DFT results

Within PBEsol on HSE06 geometries, substitutional Au in cubic diamond (C) (charge -1, spin 1, about C3v symmetry, nucleus: C with 3 C at 1.48 to 1.49 Å and 1 Au at 1.89 Å, 1.89 Å from the atom with the most spin) is found to have an isotropic ¹³C hyperfine coupling constant of -2.47 MHz, an anisotropic ¹³C HFC A_aniso (A∥ = A_iso + 2A_aniso) of -0.76 MHz and a net spin within the atom's Voronoi cell of 0.020 electrons.

Within PBEsol on HSE06 geometries, the N–vacancy complex (N_C–V_Si) in 3C-SiC (F-43m) (3C polytype, charge -1, spin 1, about C3v symmetry, nucleus: C with 3 Si at 1.82 to 1.83 Å, with the most spin, mean of 3 alike) is found to have an isotropic ¹³C hyperfine coupling constant of 54.4 MHz, an anisotropic ¹³C HFC A_aniso (A∥ = A_iso + 2A_aniso) of 20.5 MHz and a net spin within the atom's Voronoi cell of 0.484 electrons.